Computed values

Compound	System	Method	Remark	Result
the Rh vacancy on Rh/Si-terminated MnP-type RhSi(010)	ideal cut	r²SCAN	not checked against measurements; a lower path may exist	Vineyard hopping prefactor ν across [100] 170 THz; magnitude of the imaginary mode frequency at the saddle point for the hop across [100] 2.8 THz
the Si vacancy on Pd-terminated Fe2P-type Pd2Si(10-11)	ideal cut, lowest-energy termination	r²SCAN	not checked against measurements; the vibrations may not be converged with the k-points; a lower path may exist; a lower form of the defect may exist; the crystal distorts easily, so it may depend on the cell; may be far off, as the crystal is nearly unstable	hTST prefactor for jumps in the [010] direction 21 THz
Si vacancy on Rh-terminated Pnma Rh2Si(100)	unreconstructed surface, lowest-energy termination	r²SCAN	not checked against measurements	Vineyard hopping prefactor ν across [010] 140 THz; magnitude of the imaginary mode frequency at the saddle point for the hop across [010] 1.7 THz
Ta adatom on Al/Ta-terminated D022 Al3Ta(112)	unreconstructed surface	r²SCAN	not checked against measurements; its lowest form is Ta on Al's site plus Al adatom; a lower path may exist; uses lower magnetic states in which it wasn't relaxed	hTST prefactor for jumps in the [11$\bar{1}$] direction 1.9 THz; imaginary frequency at the top of the migration barrier along [11$\bar{1}$], given as a positive number 1.6 THz